SiH₂Cl adsorbed on the Si-terminated Mo₃Si(110) surface precovered with 8.9 Si atoms/nm², A = 1.35 nm²
functional: rev-vdW-DF2
shortest Si–Mo bond length between adsorbate and surface: 2.51 Å
minimum Si-Si bond length between adsorbate and surface: 2.68 Å
shortest H–Mo bond length between adsorbate and surface: 1.83 Å
d_max(Si-H) within the adsorbate: 1.71 Å
r(Si–Cl) within the adsorbate: 2.12 Å

SiBr adsorbed on the Si-terminated Mo₅Si₃(110) surface
functional: rev-vdW-DF2
shortest Si–Mo bond length between adsorbate and surface: 2.41 Å
minimum Si-Si bond length between adsorbate and surface: 2.64 Å
r(Si–Br) within the adsorbate: 2.23 Å